Simulation summary

With r2SCAN, we obtain for Sc2PtGa3 [P3m1, #156] an abs. cross section per particle volume (small sphere in water, 400–700 nm) of 12 μm²/μm³ and an abs. cross section per particle volume (small sphere in water, 700–1350 nm) of 4.2 μm²/μm³. With r2SCAN, we obtain for Sc5Mg2Rh2Ag [P4/mbm, #127] an abs. cross section per particle volume (small sphere in water, 400–700 nm) of 22 μm²/μm³ and an abs. cross section per particle volume (small sphere in water, 700–1350 nm) of 5.9 μm²/μm³.